[scalar-relativistic r2SCAN] Cs + Bi system (two neutral atoms in free space), most stable electronic state found: HOMO eigenvalue at an interatomic distance of 0.4 Å = -5.27 eV, HOMO eigenvalue at an interatomic distance of 0.45 Å = -4.46 eV, HOMO eigenvalue at an interatomic distance of 0.5 Å = -4.61 eV, HOMO eigenvalue at an interatomic distance of 0.6 Å = -4.76 eV, HOMO eigenvalue at an interatomic distance of 0.7 Å = -2.81 eV, HOMO eigenvalue at an interatomic distance of 0.8 Å = -3.44 eV
[HSE06-D3//r2SCAN+rVV10] HfCp(NMe2)3 adsorbed on α-quartz SiO2(0001) with 9.7 geminal silanols per nm², coverage 0.70 per nm², reacted: HfC11H25N3 (with H2 from the surface, on O) (remark: the same calculation in r2SCAN+rVV10 missed its lab check; other products may be lower): reactive adsorption energy from the gas (negative if exothermic) = -1.96 eV
[HSE06 on r2SCAN geometries] Si-site-doped SiGe (F-43m) with 8.7×10²⁰ C atoms per cm³ (3.7% of that sublattice), atomically ordered alloy, neutral dopants on a regular lattice, r2SCAN cell of the dopant-free crystal, SOC off (remark: not checked against measurements): shift with doping of the lowest-lying state of the split conduction band minimum (CBM) = -0.006 eV, fraction of conduction-band-edge spectral weight in the lowest of the split levels = 85 %, E(2nd-lowest split CBM level, doped) − E_CBM(undoped) = 0.092 eV, fraction of conduction-band-edge spectral weight in the second lowest of the split levels = 13 %
[rev-vdW-DF2//r2SCAN+rVV10] clean Mo(110) surface, reaction BuNH2 → C4H10N* + H* (by N-H scission; BuNH2 = butylamine), simulation cell cross-section 1.12 nm² (remark: not checked against measurements): ΔE_rxn (separated reactants → adsorbed products) = -2.29 eV
[ωB97X-D3(BJ)] metathesis reaction HfCl₄ + SiH(CH₃)₃ → HfHCl₃ + SiCl(CH₃)₃ in the gas phase: S(products) − S(reactants) at 298 K and 1 bar = 12.5 J/(mol K), zero-point vibrational energy contribution to the heat of reaction = -3.5 kJ/mol
[DFT-r2SCAN] orthorhombic antipolar Hf₀.₅Zr₀.₅O₂ (space group No. 61, Pbca) containing titanium on 6.25% of its cation sites, polar-phase (111) in-plane lattice, ε_∥ = -2%, this phase in its lowest-energy epitaxial orientation, single quasirandom Hf₁₅Zr₁₅Ti₂O₆₄ supercell (remark: not checked against measurements): energy difference from the polar Pca2_1 film, E − E_film(Pca2_1) = -19.2 meV per formula unit
[B2GP-PLYP-D3(BJ)//ωB97X-D3(BJ)] gas-phase dissociative electron attachment e⁻ + HfEtCl2 → HfCl2 + C2H5⁻ (remark: not checked against measurements; spin-contaminated): reaction threshold energy from thermochemistry at 0 K = 3.25 eV
[r2SCAN-D4/SMD//B3LYP-D4 with 12 explicit outer waters] the aqueous equilibrium [Fe(C3H4N2)(H2O)5]³⁺ + C3H4N2 ⇌ [Fe(C3H4N2)2(H2O)4]³⁺ + H2O, ligand, in any protonation state: imidazole (remark: the same calculation in ωB97M-V/SMD missed its lab check; the method's mean absolute error on like measurements is 1.9 log units): log10 of the complex formation constant at 25 °C = 4.2
[TASK] Ga dangling bond (backed by three N) with Si in place of the Ga near the interface of Si3N4 on the polar faces of GaN, 0.6 Å from the Si₃N₄/Ga-face GaN(0001) interface (interface 1), on the GaN side (remark: one site in one model; shallow levels aren't counted; the defect moves or rebonds away from this site; a nearby site is lower; its depth differs with its charge): equilibrium trap charge state with the Fermi level at E_v of GaN = 2 e, stable charge state at the CBM of GaN = 0.00 e
[harmonic transition-state theory on RPBE//rev-vdW-DF2] the reaction Me-amd* + CH3CH2OH* → HMe-amd* + CH3CH2O* on Ni(111), HMe-amd: N,N'-dimethylacetamidine, Me-amd: N,N'-dimethylacetamidinate: log10 k_fwd (s⁻¹ per site, unit coverages) at 200 °C = 5.2, log10 k_fwd (s⁻¹ per site, unit coverages) at 300 °C = 6.2, log10 k_fwd (s⁻¹ per site, unit coverages) at 400 °C = 6.9, log10 k_b (s⁻¹ per site, unit coverages) at 300 °C = 9.6
[PBEsol ΔSCF on r2SCAN geometries] wurtzite AlN [P63mc], interstitial O, charge 0, atom: O with 1 N at 1.47 Å and 2 Al at 1.73 to 1.83 Å, part of the defect (remark: such values missed their lab check): O 1s core-level shift with respect to O_N in the +1 charge state = -1.09 eV
[RPBE//rev-vdW-DF2] reaction Al(CH3)3* → Al(CH3)2* + CH3* on Al/Ni-terminated NiAl(110) precovered with 3.2 CH2CHCH2 per nm², cell cross-section 0.94 nm^2 (remark: the saddle has no imaginary mode on a rigid slab): TS energy vs. gas-phase reactant = 1.45 eV
[HSE06-D3(BJ)//r2SCAN+rVV10] H-covered GaN(000-1), reaction In(CH3)3(g) + H* → In(CH3)2* + CH4(g) (exchange with a surface group; the molecule's C atom bonds to the surface group's H atom, and the rest of the molecule stays on the surface) at a surface N atom, H on three top atoms in four, 1.05 nm² cell (remark: not checked against measurements): activation barrier from the adsorbed state = 1.45 eV, apparent activation energy (TS relative to the separated reactants) = -0.53 eV, ΔE‡_rev (adsorbed products) = 1.10 eV
[CCSD(T)//ωB97X-D3(BJ)] gas-phase ion-pair formation e⁻ + Al(iBu)Cl2 → AlCl2⁻ + iBu⁺ (rearranged) + e⁻ (remark: not checked against measurements): reaction threshold energy from thermochemistry at 0 K = 7.68 eV
[optB88-vdW//r2SCAN+rVV10] Si₀.₅Ge₀.₅(100)-(2×1):Cl (1 Cl per dimer atom), reaction PCl3 → PCl2* + Cl* (opening one of the surface's Si-Ge bonds), simulation cell cross-section 1.22 nm² (remark: not checked against measurements; one random arrangement of the alloy): ΔE_rxn (separated reactants → adsorbed products) = 0.49 eV
[r2SCAN on HSE06 geometries] β-gallium(III) oxide, missing gallium atom paired with substitutional fluorine on the oxygen site, charge +1, spin 3/2, on the Ga site with 4 O at a mean 1.84 Å and the O site with 3 Ga at a mean 1.91 Å, about Cs symmetry, nucleus: Ga with 6 O at 1.93 to 2.07 Å, 1.99 Å from the atom with the most spin, mean of 2 alike (remark: the ground state is unsure; the isotropic part lacks core polarization; in a test radical the isotropic part was over 25% off the all-electron value): A_iso(⁶⁹Ga) = -25.0 MHz, axial hyperfine coupling constant b of ⁶⁹Ga (with A∥ = a + 2b) = -0.25 MHz